Relaxed structures from a DFT study of the gas-phase ligand exchange ReF6 + AlH3 → ReHF5 + AlH2F

They can include metastable forms and fragments. Learned potentials proposed many of the starting structures.

The products' complex (1 Al, 6 F, 3 H and 1 Re atoms, doublet), relaxed in ωB97X-D3(BJ):
11
pbc="F F F"
Re 0.561 -0.498 0.778
F -1.295 -0.198 -0.148
F 0.12 1.121 1.565
F 0.947 -1.955 1.876
F 0.623 -1.7 -0.612
F 2.313 -0.202 1.233
F 0.775 0.784 -0.819
Al -0.907 0.939 -1.53
H -1.479 2.366 -1.208
H -0.982 0.159 -2.891
H -0.675 -0.817 1.755

An intermediate (1 Al, 6 F, 3 H and 1 Re atoms, doublet), relaxed in ωB97X-D3(BJ):
11
pbc="F F F"
Re 0.758 -0.643 0.203
F 0.321 1.354 -0.461
F 0.751 0.062 1.911
F -0.348 -2.055 0.699
F 0.7 -1.119 -1.582
F 1.927 -2.018 0.647
F 2.327 0.242 -0.119
Al -1.435 1.351 -0.429
H -2.016 2.015 0.867
H -2.064 1.116 -1.845
H -0.921 -0.307 0.109

The reactants' complex (1 Al, 6 F, 3 H and 1 Re atoms, doublet), relaxed in ωB97X-D3(BJ):
11
pbc="F F F"
Re -0.606 0.144 1.238
F -1.387 1.48 0.326
F -0.945 0.958 2.838
F -2.235 -0.703 1.313
F -0.27 -0.714 -0.425
F 0.182 -1.26 2.044
F 1.032 0.958 1.161
Al 0.989 -0.251 -2.046
H 2.32 -0.754 -1.335
H 0.642 1.304 -1.979
H 0.277 -1.161 -3.134
